First-principles data

1. Ba2P7I in No. 11: r2SCAN+rVV10 and r2SCAN hole polaron effective mass 1.5 m₀
2. KLaGeSe4 in No. 4: r2SCAN+rVV10 and r2SCAN hole polaron effective mass 1.3 m₀
3. Li3Ba2TaN4 in No. 15: r2SCAN hole polaron effective mass 7.9 m₀
4. Zr4O5N2 in No. 108: r2SCAN hole polaron effective mass 3.8 m₀
5. Zn2GeSiP4 in No. 82: r2SCAN hole polaron effective mass 0.46 m₀
6. MgGa2Te4 in No. 82: r2SCAN+rVV10 and r2SCAN hole polaron effective mass 0.93 m₀
7. La4N2S3 in No. 12: r2SCAN+rVV10 and r2SCAN hole polaron effective mass 3.0 m₀
8. La3Sc5O12 in No. 230: r2SCAN hole polaron effective mass 5.8 m₀
9. HoBi2O4Br in P4/mmm: r2SCAN hole polaron effective mass 1.8 m₀
10. Zn3BeTe4 in No. 121: r2SCAN+rVV10 and r2SCAN hole polaron effective mass 0.50 m₀
11. LiTiO(PO4) in No. 62: r2SCAN hole polaron effective mass 10 m₀
12. Ba2ThS6 in No. 137: r2SCAN+rVV10 and r2SCAN hole polaron effective mass 2.5 m₀
13. AgCd2GaSe2S2 in Cm: r2SCAN+rVV10 and r2SCAN hole polaron effective mass 0.51 m₀
14. ZnGeN2 in No. 14: r2SCAN hole polaron effective mass 2.6 m₀
15. ordered Sc0.25Ga0.75N in No. 8: r2SCAN hole polaron effective mass 2.7 m₀
16. chalcopyrite LiGaTe2: r2SCAN+rVV10 and r2SCAN hole polaron effective mass 0.49 m₀
17. AgInSnSe4 in No. 82: r2SCAN+rVV10 and r2SCAN hole polaron effective mass 0.74 m₀
18. wurtz-stannite Ag2CdGeS4: r2SCAN hole polaron effective mass 0.94 m₀
19. CaBiO2Cl in No. 11: r2SCAN hole polaron effective mass 5.4 m₀
20. InAlS3 in Cmc21: r2SCAN+rVV10 and r2SCAN hole polaron effective mass 1.7 m₀
21. SrMg2WN4 in No. 31: r2SCAN hole polaron effective mass 3.4 m₀
22. SnS2 in No. 166: r2SCAN+rVV10 and r2SCAN hole polaron effective mass 1.8 m₀
23. Zr3WN6 in No. 36: r2SCAN hole polaron effective mass 3.7 m₀
24. KPrSiSe4 in No. 4: r2SCAN+rVV10 and r2SCAN hole polaron effective mass 1.6 m₀
25. Bi2Mo3O12 in P21/c: r2SCAN hole polaron effective mass 4.9 m₀
26. beta-VO(PO4): r2SCAN hole polaron effective mass 8.8 m₀
27. PtSnO4 in No. 109: r2SCAN hole polaron effective mass 3.5 m₀
28. ScInSe3 in Cmc21: r2SCAN+rVV10 and r2SCAN hole polaron effective mass 0.96 m₀
29. BiGaAl2S6 in No. 15: r2SCAN+rVV10 and r2SCAN hole polaron effective mass 6.0 m₀
30. Cd3SeS2 in No. 43: r2SCAN+rVV10 and r2SCAN hole polaron effective mass 1.1 m₀
31. hexagonal Y(OH)3 in P63/m: r2SCAN hole polaron effective mass 4.3 m₀
32. CuScS2 in No. 12: r2SCAN hole polaron effective mass 0.91 m₀